the gas-phase ion-pair formation e⁻ + SI → S⁺ + I⁻ + e⁻ by B2GP-PLYP-D3(BJ)//ωB97X-D3(BJ) (remark: not checked against measurements) -> thermodynamic threshold energy at 0 K 9.45 eV
gas-phase dissociative ionization e⁻ + NiCpH → NiCp⁺ + H + 2 e⁻ by r2SCAN-D4//ωB97X-D3(BJ) (remark: not checked against measurements) -> thermodynamic threshold energy at 0 K 9.74 eV
gas-phase electron-impact dissociative ionization e + BFBr → BF⁺ + Br + 2e by PBE0-D3(BJ)//ωB97X-D3(BJ) (remark: not checked against measurements) -> thermodynamic threshold energy at 0 K 13.25 eV
gas-phase dissociative electron attachment e⁻ + GeMe3(NMe2) → GeMe2(NMe2) + CH3⁻ by r2SCAN-D4//ωB97X-D3(BJ) (remark: not checked against measurements) -> thermodynamic threshold energy at 0 K 3.09 eV
gas-phase dissociative ionization e⁻ + CH2=CMeCOOMe → CH3C(CH2)C(O)OCH2 + H⁺ + 2 e⁻, parent molecule: methyl methacrylate by ωB97M-V//ωB97X-D3(BJ) (remark: a structure keeps a stray imaginary mode) -> thermodynamic threshold energy at 0 K 17.63 eV
gas-phase dissociative electron attachment e⁻ + FeCpEt(CO) → FeEt(CO) + Cp⁻ by r2SCAN-D4//ωB97X-D3(BJ) (remark: not checked against measurements; a ground state's spin is unsure) -> thermodynamic threshold energy at 0 K 1.88 eV
the gas-phase dissociative ionization e⁻ + HNEtMe → CH2NHMe⁺ + CH3 + 2 e⁻, parent molecule: ethylmethylamine by ωB97M-V//ωB97X-D3(BJ) -> thermodynamic threshold energy at 0 K 9.25 eV
the gas-phase dissociative electron attachment e⁻ + NbCl4 → NbCl3⁻ + Cl by r2SCAN-D4//ωB97X-D3(BJ) (remark: not checked against measurements) -> thermodynamic threshold energy at 0 K 2.23 eV
the gas-phase dissociative electron attachment e⁻ + ZnMe2(NH3) → ZnMe(NH3)⁻ (as loosely held pieces) + CH3 by r2SCAN-D4//ωB97X-D3(BJ) (remark: not checked against measurements) -> thermodynamic threshold energy at 0 K 2.28 eV
dissociative attachment of a free electron to SnCl2(NH2) (gas phase, products SnCl(NH2)⁻ and Cl) by ωB97M-V//ωB97X-D3(BJ) (remark: not checked against measurements) -> thermodynamic threshold energy at 0 K 1.08 eV
gas-phase dissociative ionization e⁻ + Si(OH)(OtBu)3 → Si(OtBu)3⁺ + OH + 2 e⁻ by PBE0-D3(BJ)//ωB97X-D3(BJ) (remark: not checked against measurements) -> thermodynamic threshold energy at 0 K 11.07 eV
Si2H3 + H⁻ channel of DEA to gaseous Si2H4, parent molecule: disilene by ωB97M-V//ωB97X-D3(BJ) (remark: not checked against measurements) -> thermodynamic threshold energy at 0 K 2.51 eV
electron-impact ion-pair formation from gas-phase Nb(O)H giving NbH⁺ and O⁻ by B2GP-PLYP-D3(BJ)//ωB97X-D3(BJ) (remark: not checked against measurements) -> thermodynamic threshold energy at 0 K 13.40 eV
gas-phase dissociative ionization e⁻ + Mg(vinyl)Cl → MgCl + C2H3⁺ + 2 e⁻ by r2SCAN-D4//ωB97X-D3(BJ) (remark: not checked against measurements) -> thermodynamic threshold energy at 0 K 11.50 eV
the gas-phase dissociative electron attachment e⁻ + BF2(NH3) → BF(NH3) + F⁻ by B2GP-PLYP-D3(BJ)//ωB97X-D3(BJ) (remark: not checked against measurements; a ligand is only loosely held, with no true bond) -> thermodynamic threshold energy at 0 K 2.25 eV
gas-phase dissociative ionization e⁻ + GaMe(NHMe) → Ga(NHMe)⁺ + CH3 + 2 e⁻ by B2GP-PLYP-D3(BJ)//ωB97X-D3(BJ) (remark: not checked against measurements) -> thermodynamic threshold energy at 0 K 8.96 eV